formula; system; method; remark; result
SiO2 layer on Si0.75Ge0.25(110) strained to match silicon in-plane; Si dangling bond (backed by three Si, a centre of the Pb family) with added Cl near the interface, at a depth of 1.0 Å in the Si0.75Ge0.25 from interface 1; HISS; "one site in one model; the site was built around H, so may be tight; a lower structure may be missing; not checked against measurements"; "E_bind of Cl (isolated-atom reference, positive = stable against loss of the atom), same charge 0 with and without the atom 3.78 eV; binding energy with respect to free atomic chlorine (positive if favorable) for a Fermi level at the Si0.75Ge0.25 valence band edge 3.78 eV; Cl binding energy relative to the gas-phase atom (positive when bound, EF midway between the VBM and CBM of Si0.75Ge0.25) 3.78 eV; chlorine binding energy referenced to the isolated atom in the n-type limit (Fermi energy at the CBM of Si0.75Ge0.25, positive if favorable) 3.59 eV"
an N vacancy with added Cl near the interface of SiO2 on the polar faces of GaN; 1.3 Å into the GaN from interface 1, the Ga face, (0001), of GaN against SiO2; HISS; "one site in one model; the defect moves or rebonds away from this site; includes a wider rearrangement of the stack; a lower state of another sort isn't counted; its rebonding leaves an atom further out short of a bond; not checked against measurements"; "binding energy with respect to free atomic chlorine (positive if favorable) for a Fermi level at the GaN valence band edge 0.18 eV; Cl binding energy relative to the gas-phase atom (positive when bound, EF midway between the VBM and CBM of GaN) 2.21 eV"